First-principles data

monoclinic K4(H6TeO6)(P4O12)·2H2O(001) slab (C2/c, monoclinic), top layer H, then O, KHO (out of KH2O3) and OP and, on the other side, top layer 2 H, then HO2 (out of KH2O3), O and Te by DFT-r2SCAN → mean surface energy 0.27 J/m², filled surface states above valence top 0.37 eV, empty surface states below conduction bottom 0.30 eV, mean tensile surface stress averaged over directions 0.3 N/m
orthorhombic iron copper germanide Fe2CuGe2(010) slab (Pmma, orthorhombic), top layer CuGe, then Fe2Ge and, on the other side, top layer Fe2Ge, then CuGe by DFT-r2SCAN → mean surface energy 1.45 J/m², mean tensile surface stress averaged over directions 1.0 N/m
orthorhombic Al3Au2IrZr2Hf(011) slab (Amm2, orthorhombic), top layer Al, then ZrIrAl, Al, Au and Hf and, on the other side, top layer Au, then Zr by DFT-r2SCAN → mean surface energy 1.93 J/m², mean tensile surface stress averaged over directions 1.4 N/m
trigonal HgGeTe(10-10) slab (P3m1, trigonal), top layer Hg, then Ge and, on the other side, top layer Te, then Ge by r2SCAN+rVV10 → mean surface energy 0.46 J/m², mean tensile surface stress averaged over directions 0.5 N/m
Ni3InN (Pm-3m), (100) surface, ending in Ni2N over NiIn and, on the other side, ending in NiIn over Ni2N by DFT-r2SCAN → mean surface energy 1.29 J/m², mean tensile surface stress averaged over directions 4.5 N/m
MgGa2TeSe3 (P1), (001) surface, ending in half a plane of Te over Se and, on the other side, ending in half a plane of Te over Ga by r2SCAN+rVV10 → mean surface energy 0.86 J/m², mean tensile surface stress averaged over directions 0.5 N/m
SrCaPd2Zn (Imm2), (101) surface, ending in half a plane of Zn over Ca and, on the other side, ending in half a plane of Zn over Sr by DFT-r2SCAN → mean surface energy 0.88 J/m², mean tensile surface stress averaged over directions 1.2 N/m
monoclinic calcium aluminum titanium oxide Ca3Al2TiO8(001) slab (P21, monoclinic), top layer 2 O, then Ti and, on the other side, top layer Ca2O2, then 2 O by DFT-r2SCAN → mean surface energy 1.37 J/m², filled surface states above valence top 0.68 eV, mean tensile surface stress averaged over directions 1.7 N/m
hexagonal intermetallic Ba4SrGa5Sn(10-10) slab (P-6m2, hexagonal), top layer a half-occupied layer of Ba, then 2 Ga and, on the other side, top layer a half-occupied layer of Ba, then Ga by DFT-r2SCAN → mean surface energy 0.69 J/m², mean tensile surface stress averaged over directions 0.5 N/m
β-Ta(001) slab (P42/mnm, tetragonal), top layer 11 Ta, then 4 Ta and, on the other side, top layer 4 Ta, then 11 Ta by DFT-r2SCAN → mean surface energy 2.91 J/m², mean tensile surface stress averaged over directions 3.1 N/m [expt.: Ta (Im-3m): mean surface energy 2.5 J/m² (at the melting point)]
orthorhombic intermetallic Pt5Ga3(110) slab (Cmmm, orthorhombic), top layer Pt, then PtGa and, on the other side, top layer Ga, then 2 Pt by DFT-r2SCAN → mean surface energy 1.33 J/m², mean tensile surface stress averaged over directions 0.9 N/m
tetragonal La4SiAs2(110) slab (I-42d, tetragonal), top layer a half-occupied layer of Si, then LaAs by r2SCAN+rVV10 → mean surface energy 1.17 J/m², mean tensile surface stress averaged over directions 0.1 N/m
cubic Laves phase Cr2Nb(100) slab, top layer 2 Cr, then Nb and, on the other side, top layer Nb, then 2 Cr by DFT-r2SCAN → mean surface energy 3.37 J/m², mean tensile surface stress averaged over directions 3.4 N/m
rhombohedral Zr2NaAsTe2(10-11) slab (R-3m, rhombohedral), top layer Te, then Na, Zr and As and, on the other side, top layer Te, then Zr and As by r2SCAN+rVV10 → mean surface energy 0.99 J/m², mean tensile surface stress averaged over directions 0.3 N/m
tetragonal LaYAs2O8(001) slab (I-4, tetragonal), top layer 2 O, then YAs and, on the other side, top layer 2 O, then LaAs by DFT-r2SCAN → mean surface energy 0.81 J/m², filled surface states above valence top 0.33 eV, mean tensile surface stress averaged over directions 2.0 N/m
cubic intermetallic Sr3Ir4Sn4(100) slab (I-43m, cubic), top layer 2 Ir, then 2 Sn and, on the other side, top layer 3 Sr, then 2 Ir by DFT-r2SCAN → mean surface energy 1.28 J/m², mean tensile surface stress averaged over directions 0.1 N/m
rhombohedral magnesium mercury selenide MgHgSe2(01-18) slab (R3m, rhombohedral), top layer HgSe (out of MgHgSe2), then MgHgSe2 and, on the other side, top layer MgSe (out of MgHgSe2), then MgHgSe2 by r2SCAN+rVV10 → mean surface energy 0.50 J/m², mean tensile surface stress averaged over directions 0.2 N/m
monoclinic HgCu2SiSeS3(110) slab (Cm, monoclinic), top layer a half-occupied layer of Hg, then Se and, on the other side, top layer a half-occupied layer of Hg, then S by DFT-r2SCAN → mean surface energy 0.42 J/m², mean tensile surface stress averaged over directions -0.1 N/m
tetragonal intermetallic PtHg2(100) slab (P4/mmm, tetragonal), top layer Hg, then PtHg and, on the other side, top layer PtHg, then Hg by DFT-r2SCAN → mean surface energy 0.66 J/m², mean tensile surface stress averaged over directions 1.4 N/m
hexagonal zirconium manganese germanide Zr6MnGe2(11-20) slab (P-62m, hexagonal), top layer 2 Zr, then MnGe2 and, on the other side, top layer Zr, then 2 Zr by DFT-r2SCAN → mean surface energy 1.73 J/m², mean tensile surface stress averaged over directions 1.9 N/m
monoclinic mercury cadmium telluride Hg2CdTe3(110) slab (Cc, monoclinic), top layer Hg, then Te and Cd and, on the other side, top layer Te, then Hg, Te, Hg, Te, Hg, Te and Cd by r2SCAN+rVV10 → mean surface energy 0.38 J/m², mean tensile surface stress averaged over directions 0.1 N/m
Zn2GaCr3Te8 (R-3m), (10-11) surface, ending in Cr over Zn and, on the other side, ending in Zn over 3 Te by r2SCAN+rVV10 → mean surface energy 0.74 J/m², mean tensile surface stress averaged over directions -0.1 N/m
orthorhombic Sc7Si2Te2(001) slab (Imm2, orthorhombic), top layer 2 Sc, then Sc and, on the other side, top layer Te, then 2 Sc by DFT-r2SCAN → mean surface energy 0.99 J/m², mean tensile surface stress averaged over directions 1.6 N/m
monoclinic calcium rhodium niobium oxide Ca2RhNbO6(001) slab (P21/c, monoclinic), top layer 2 O, then RhNb and, on the other side, top layer Ca2O2, then 2 O by DFT-r2SCAN → mean surface energy 1.44 J/m², filled surface states above valence top 0.67 eV, empty surface states below conduction bottom 0.15 eV, mean tensile surface stress averaged over directions 0.6 N/m